{"formula": "AlB2-type vanadium diboride", "sg": "P6/mmm, no. 191", "xc": "r²SCAN", "plasma frequency [eV]": 6.17, "rms Fermi velocity [×10⁵ m/s]": 5.30, "resistivity times mean free path [×10⁻¹⁶ Ω m²]": 7.28, "lowest plasma frequency [eV]": 5.81, "highest plasma frequency [eV]": 6.83, "resistivity times mean free path along best axis [×10⁻¹⁶ Ω m²]": 6.18}
{"formula": "NiAuZn4", "sg": "C2/m", "xc": "r²SCAN", "plasma frequency [eV]": 7.36, "rms Fermi velocity [×10⁵ m/s]": 9.40, "resistivity times mean free path [×10⁻¹⁶ Ω m²]": 8.83, "lowest plasma frequency [eV]": 6.90, "highest plasma frequency [eV]": 7.59, "resistivity times mean free path along best axis [×10⁻¹⁶ Ω m²]": 8.25}
{"formula": "V6Mn5Ga", "sg": "Immm, no. 71", "xc": "r²SCAN", "plasma frequency [eV]": 3.56, "rms Fermi velocity [×10⁵ m/s]": 2.97, "resistivity times mean free path [×10⁻¹⁶ Ω m²]": 13.9, "lowest plasma frequency [eV]": 3.03, "highest plasma frequency [eV]": 4.12, "resistivity times mean free path along best axis [×10⁻¹⁶ Ω m²]": 11.0}
{"formula": "SrPd5As3", "sg": "Cmcm", "xc": "r²SCAN", "plasma frequency [eV]": 2.59, "rms Fermi velocity [×10⁵ m/s]": 3.68, "resistivity times mean free path [×10⁻¹⁶ Ω m²]": 29.2, "lowest plasma frequency [eV]": 2.09, "highest plasma frequency [eV]": 3.13, "resistivity times mean free path along best axis [×10⁻¹⁶ Ω m²]": 21.3}